AgIn5Ga2 [Cmcm] by r²SCAN => gallium 4s occupation number per atom 1.3, centre of gravity of the occupied Ga 4s states with respect to the Fermi energy -5.69 eV, gallium 4p occupation number per atom 2.0, centre of gravity of the occupied Ga 4p states with respect to the Fermi energy -3.88 eV
Ru2GaAl [Fm-3m] by r²SCAN => aluminum 3p occupation number per atom 1.9, centre of gravity of the occupied Al 3p states with respect to the Fermi energy -3.83 eV
Ti4NiSi [P4/mcc] by r²SCAN => titanium 3d occupation number per atom 2.9, centre of gravity of the occupied Ti 3d states with respect to the Fermi energy -1.34 eV, nickel 3d occupation number per atom 8.8, centre of gravity of the occupied Ni 3d states with respect to the Fermi energy -2.63 eV, silicon 3p occupation number per atom 3.2, centre of gravity of the occupied Si 3p states with respect to the Fermi energy -3.41 eV
Ba2PdZn6Ga [R-3m] by r²SCAN => barium 5p occupation number per atom 6.0, centre of gravity of the occupied Ba 5p states with respect to the Fermi energy -14.08 eV, palladium 4d occupation number per atom 9.6, centre of gravity of the occupied Pd 4d states with respect to the Fermi energy -3.47 eV, zinc 3d occupation number per atom 10, centre of gravity of the occupied Zn 3d states with respect to the Fermi energy -7.47 eV
CaTi2S4 [C2/m] by r²SCAN => titanium 3d occupation number per atom 2.7, centre of gravity of the occupied Ti 3d states with respect to the Fermi energy -2.86 eV, sulfur 3p occupation number per atom 4.9, centre of gravity of the occupied S 3p states with respect to the Fermi energy -3.78 eV
HfZrTiPd4As4 [Pm] by r²SCAN => hafnium 5d occupation number per atom 3.0, centre of gravity of the occupied Hf 5d states with respect to the Fermi energy -3.25 eV, zirconium 4d occupation number per atom 3.1, centre of gravity of the occupied Zr 4d states with respect to the Fermi energy -2.93 eV, titanium 3d occupation number per atom 2.9, centre of gravity of the occupied Ti 3d states with respect to the Fermi energy -2.20 eV
Y2AgZn3Al4 [P-4m2] by r²SCAN => yttrium 4d occupation number per atom 2.3, centre of gravity of the occupied Y 4d states with respect to the Fermi energy -2.04 eV, silver 4d occupation number per atom 9.7, centre of gravity of the occupied Ag 4d states with respect to the Fermi energy -5.66 eV, zinc 3d occupation number per atom 9.9, centre of gravity of the occupied Zn 3d states with respect to the Fermi energy -7.75 eV
Ti4GaSn [C2/m] by r²SCAN => titanium 3d occupation number per atom 2.9, centre of gravity of the occupied Ti 3d states with respect to the Fermi energy -1.26 eV, gallium 4s occupation number per atom 1.2, centre of gravity of the occupied Ga 4s states with respect to the Fermi energy -6.74 eV, gallium 4p occupation number per atom 2.6, centre of gravity of the occupied Ga 4p states with respect to the Fermi energy -2.68 eV